Computed values

| Crystal | Case | Functional | Remark | Result |
|---|---|---|---|---|
| gaseous NiOCl2 | - | PW6B95-D3(BJ)//ωB97X-D3(BJ) | - | energy of the triplet relative to the quintet 18.2 kJ/mol |
| Sn_Al substitutional defect at the (112) symmetric [1-10]-tilt grain boundary in θ-CuAl$_{2}$ | one solute atom per 0.83 nm² | r²SCAN | not checked against measurements | min E$_{seg}$ vs. substitutional solute in bulk CuAl$_{2}$ (E$_{seg}$ < 0: segregation favored) -0.29 eV |
| hydroxylated m-HfO$_{2}$(-111) with 2.3 terminal and 2.3 bridging OH per nm² | reaction O-H* + GeF4 → O-GeF3* + HF (first ligand exchange), 1.31 nm² cell | RPBE//r²SCAN+rVV10 | not checked against measurements; other bonds change too | initial-state adsorption energy ΔE$_{ads}$ (negative if energetically favourable) -1.00 eV |
| an adlayer of Me-amd on Co/Si-terminated CoSi2(110) | 1.62 nm² cell, Me-amd: N,N'-dimethylacetamidinate | rev-vdW-DF2 | a forced packing, past saturation | work function at a coverage of 4.3 per nm² 2.08 eV; average Bader charge per adsorbate at a coverage of 4.3 nm⁻² -0.80 e; work function at a coverage of 4.9 per nm² 1.88 eV; average Bader charge per adsorbate at a coverage of 4.9 nm⁻² -0.78 e |